Calculated properties

* Cu<sub>6</sub>Y<sub>2</sub>Ca (space group P6/mmm, #191): DFT (r2SCAN) Ca 3d partial density of states at the Fermi level per eV per Ca atom 0.43, Y 4d partial density of states at the Fermi level per eV per Y atom 1.02, Cu 3d partial density of states at the Fermi level per eV per Cu atom 0.064
* AlGa<sub>2</sub>Cu<sub>9</sub> (space group P4/mmm, #123): DFT (r2SCAN) Cu 3d partial density of states at the Fermi level per eV per Cu atom 0.099, Ga 4s partial density of states at the Fermi level per eV per Ga atom 0.071, Ga 4p partial density of states at the Fermi level per eV per Ga atom 0.51, Al 3p partial density of states at the Fermi level per eV per Al atom 0.48
* W<sub>5</sub>Ge<sub>3</sub> (space group I4/mcm, #140): DFT (r2SCAN) W 5d partial density of states at the Fermi level per eV per W atom 0.70, Ge 4s partial density of states at the Fermi level per eV per Ge atom 0.010, Ge 4p partial density of states at the Fermi level per eV per Ge atom 0.077
* LaSr<sub>5</sub>Te<sub>6</sub> (space group C2/m, #12): r2SCAN+rVV10 Sr 4d partial density of states at the Fermi level per eV per Sr atom 0.33, La 5d partial density of states at the Fermi level per eV per La atom 0.97, La 4f partial density of states at the Fermi level per eV per La atom 0.13, Te 5s partial density of states at the Fermi level per eV per Te atom 0.001, Te 5p partial density of states at the Fermi level per eV per Te atom 0.029